r2SCAN with HSE06 band edges predicts that La on the Ba site in barium zirconium oxide (BaZrO3) (I4/mcm) (under the most favorable growth conditions for the defect) (remark: further charges may be stable) has a formation energy for E_F in the middle of the band gap of -1.42 eV. r2SCAN gives F9Hg2LiRb3 (P-3m1) an electric field gradient V_zz at Hg of 2.20 ×10²¹ V/m², a Hg quadrupolar asymmetry parameter η_Q of 0.00, a Hg quadrupolar coupling constant C_Q (absolute value) of 20.6 MHz and a highest-frequency Hg NQR line of 10.3 MHz. r2SCAN gives tetragonal yttrium dicarbide (evaluated at temperature T = 300 K) (remark: metallic, and in good metals electrons carry most of the heat; the lattice part leaves out scattering by electrons, so may be too high) a carrier thermal conductivity at room temperature according to the Wiedemann–Franz law of 51 W/(m K), a lattice component of thermal conductivity (κ_l) of 44 W/(m K), a lattice contribution to thermal conductivity in the isotopically pure limit of 44 W/(m K), a lattice thermal conductivity at a grain size of 100 nm of 23 W/(m K), a lattice thermal diffusivity α_L of 20 mm²/s and a C_v-weighted anharmonic phonon linewidth as % of frequency of 0.71. r2SCAN + spin-orbit coupling gives MnRhS4Ti (Cm) a manganese orbital moment m_orb for the [−0.56 0 1] spin direction of 0.006 Bohr magnetons, a rhodium orbital moment m_orb for the [−0.56 0 1] spin direction of 0.020 Bohr magnetons, a titanium orbital moment m_orb for the [−0.56 0 1] spin direction of 0.000 Bohr magnetons, a m_orb(Mn) for M ∥ b of 0.003 Bohr magnetons and a m_orb(Rh) for M ∥ b of 0.022 Bohr magnetons. r2SCAN gives IrRhY2 (P4/mmm) an Ir quadrupolar coupling constant C_Q (absolute value) of 21.7 MHz and a highest-frequency Ir NQR line of 10.9 MHz. r2SCAN + spin-orbit coupling gives KCuS (Pnma) an intrinsic electrical conductivity divided by the relaxation time at 900 K of 0.00010 ×10¹⁸ per Ω m s. r2SCAN + spin-orbit coupling gives Cl6CsMgMo (P312) a magnetocrystalline anisotropy constant of -0.0073 MJ/m³ and a magnetocrystalline anisotropy energy of -0.013 meV per magnetic atom. r2SCAN + spin-orbit coupling gives FeNi3 (Imm2) a m_orb(Fe) for M ∥ b of 0.060 Bohr magnetons and a Fe orbital magnetic moment (spin quantization axis along a) of 0.053 Bohr magnetons. r2SCAN predicts that O6Sc2W (P321) has an rms displacement of Sc along c at 298 K of 0.074 Å, a u_rms of Sc perpendicular to c at 298 K of 0.073 Å, an rms displacement of W along c at 298 K of 0.068 Å, a u_rms of W perpendicular to c at 298 K of 0.060 Å, an rms displacement of O along c at 298 K of 0.078 Å and a u_rms of O perpendicular to c at 298 K of 0.076 Å. r2SCAN gives IO6RbSn (P6322) a square root of the per-axis mean-square displacement (MSD) of Rb at 0 K of 0.052 Å, a square root of the per-axis mean-square displacement (MSD) of Sn at 0 K of 0.034 Å, a square root of the per-axis mean-square displacement (MSD) of I at 0 K of 0.032 Å and a square root of the per-axis mean-square displacement (MSD) of O at 0 K of 0.058 Å. r2SCAN+U gives BaO8P2V (C2/m) a square root of the per-axis mean-square displacement (MSD) of Ba at 298 K of 0.102 Å, a square root of the per-axis mean-square displacement (MSD) of V at 298 K of 0.069 Å, a square root of the per-axis mean-square displacement (MSD) of P at 298 K of 0.069 Å and a square root of the per-axis mean-square displacement (MSD) of O at 298 K of 0.098 Å. r2SCAN + spin-orbit coupling gives V3WFe2 (Cmmm) a magnetocrystalline anisotropy constant of 0.29 MJ/m³, a magnetocrystalline anisotropy energy of 0.029 meV per magnetic atom, a magnetic anisotropy field H_K of 3.3 T, a magnetic hardness parameter κ of 2.76 and a BH_max limit of 10 kJ/m³. r2SCAN+rVV10 with HSE06 band edges predicts that P63/mmc LiNbO2(0001) on Pm-3m Sr3BiN(110) (remark: this method missed its lab check) has a hole barrier from the film into the substrate of -1.12 eV. r2SCAN gives LaNi3Pt2 (Cmmm) an electric field gradient V_zz at Pt of -28.5 ×10²¹ V/m² and a Pt quadrupolar asymmetry parameter η_Q of 0.67. r2SCAN predicts that Ca8In2Zn (Immm) has an unscreened plasma frequency of 1.68 eV, an RMS Fermi velocity of 2.94 ×10⁵ m/s, a product of electrical resistivity ρ and carrier mean free path λ of 57.0 ×10⁻¹⁶ Ω m², a min. plasma freq. of 1.42 eV, an ω_p,max of 2.02 eV and a ρλ product along the best axis of 41.3 ×10⁻¹⁶ Ω m². r2SCAN gives Sr2Zn (I4/mmm) a Sr 4d projected DOS at the Fermi level (states/eV per Sr atom) of 0.54 and a Zn 3d projected DOS at the Fermi level (states/eV per Zn atom) of 0.004. r2SCAN + spin-orbit coupling gives Pt5RhV2 (Pbam) a m_orb(V) for M ∥ b of -0.003 Bohr magnetons, a m_orb(Rh) for M ∥ b of 0.024 Bohr magnetons, a V orbital magnetic moment (spin quantization axis along a) of -0.001 Bohr magnetons and a Rh orbital magnetic moment (spin quantization axis along a) of 0.021 Bohr magnetons. r2SCAN predicts that CaAu2 (P6/mmm) has an electric field gradient V_zz at Au of 24.4 ×10²¹ V/m², an Au quadrupolar asymmetry parameter η_Q of 0.00, an Au quadrupolar coupling constant C_Q (absolute value) of 322 MHz and a highest-frequency Au NQR line of 161 MHz. r2SCAN predicts that calcium ruthenium trioxide (CaRuO3) (I4/mcm) has a spin wave stiffness parameter D_sw of 443 meV Å² and an exchange stiffness of 6.2 pJ/m. r2SCAN gives the 193Ir Mössbauer effect in IrNi3Zn4 (Pmmm) a quadrupolar splitting for Ir of -0.16 mm/s, an electric field gradient V_zz at Ir of -0.95 ×10²¹ V/m² and an Ir quadrupolar asymmetry parameter η_Q of 0.66. r2SCAN predicts that the 197Au Mössbauer effect in AuCoNi2Sc4 (R-3m) has a quadrupolar splitting for Au of -0.56 mm/s, an electric field gradient V_zz at Au of -5.33 ×10²¹ V/m² and an Au quadrupolar asymmetry parameter η_Q of 0.00. r2SCAN with HSE06 band edges gives Cr on the Ge site in CaGe4O9 (C2) (Wyckoff 4c, x = 0.22, y = 0.29, z = 0.32, in the chemical potential limit that most favors the defect) a charge-state +1 formation energy (E_F at the VB maximum) of -1.42 eV and a charge-state 0 formation energy (E_F at the VB maximum) of 1.12 eV. HSE06 + spin-orbit coupling predicts that electron carriers in Bi4PbTe7 (P-3m1) has a peak relaxation-time-normalized power factor at room temperature of 3.8 ×10¹⁰ W/(m K² s) and a peak relaxation-time-normalized power factor at 600 K of 10 ×10¹⁰ W/(m K² s). r2SCAN predicts that CrTaZr (Imma) has a mean spins by Hirshfeld partitioning (Cr) of 2.41 μB. r2SCAN with HSE06 band edges gives Fe on the Cu site in CaCu2O4 (I41/a) (reservoirs: phases into which the host would decompose) a formation energy for E_F in the middle of the band gap of -0.08 eV. r2SCAN with HSE06 band edges predicts that F on the O site in CuNbO3 (C2/m) (4i site at (0.32, 0, 0.98), under the growth conditions most favorable for the defect) (remark: further charges may be stable) has a charge-state +1 formation energy (E_F at the VB maximum) of -0.25 eV. r2SCAN with HSE06 band edges gives a Ti antisite on the Sr site in strontium titanium oxide (SrTiO3) (Imma) (remark: further charges may be stable; By its imaginary polar vibration the perfect crystal would distort at 0 K, and these numbers are for the undistorted form) a double donor level (1+/2+) below E_c of 0.70 eV. r2SCAN with HSE06 band edges predicts that Si on the vanadium site in O11Se2V2 (C2/c) has a double donor level (1+/2+) above E_v of 1.80 eV and a double donor level (1+/2+) below E_c of 1.94 eV. r2SCAN+rVV10 with HSE06 band edges predicts that a BiTeCl/In2Se3-oct heterobilayer has an electron barrier from the bottom layer into the top layer of -0.456 eV. r2SCAN + spin-orbit coupling predicts that AuNa3O2 (P42/mnm) (remark: The holes are so heavy that they may hop rather than move in bands, which the calculation assumes) has an undoped thermopower at 900 K with ∇T along a of -1065 uV/K and a Seebeck tensor component S_cc at 900 K without doping of -1149 uV/K. r2SCAN predicts that RbZnBe3F9 (P-6c2) (at 300 K) has a percentage share of four-phonon interactions in the scattering of heat-conducting phonons of 11 and a wave-like tunneling share of κ_L in percent of 37. r2SCAN with HSE06 band edges gives interstitial Ti in monoclinic HfO2 (P21/c) a donor level (0/1+) above E_v of 4.73 eV and a donor level (0/1+) below E_c of 0.95 eV.